DFT results

Task: estimate the r²SCAN result for orthorhombic Hf2NbRh5 [Pbam, orthorhombic].
Answer: average net Bader charge per Hf atom 1.74 e, average net Bader charge per Nb atom 1.40 e and average net Bader charge per Rh atom -0.98 e